Calculated properties

orthorhombic ordered PbGeSe0.5Te1.5 (space group Pmmm, #47)
functional: DFT (PBEsol)
enthalpy of formation: -0.20 eV/atom

trigonal SnPt2Se6 (space group P-3m1, #164)
functional: optB88-vdW
remark: doubtful: it includes the strain energy of another functional's geometry
enthalpy of formation: -0.32 eV/atom

rhombohedral ordered InP0.6As0.2Sb0.2 (space group R3m, #160)
functional: PET-OMAD-S (machine-learned potential)
enthalpy of formation: -0.15 eV/atom

rhombohedral SnSb2Se2Te2 (space group R3m, #160)
functional: rev-vdW-DF2
enthalpy of formation: -0.24 eV/atom